Crystal  Case  Method  Shortest central atom–ligand distance d(Fe–C) [Å]  Largest Fe–C separation between centre and ligand [Å]  Smallest carbon–iron–carbon angle [deg]  Maximum bond angle θ(C-Fe-C) [deg]  θ_min(C–Fe–Cp) [deg]  max ∠(C–Fe–Cp) [deg]
gaseous FeCpEt(CO)2⁺  doublet, cation of: dicarbonyl(cyclopentadienyl)(ethyl)iron  ωB97X-D3(BJ)  1.827  2.163  79  98  124  127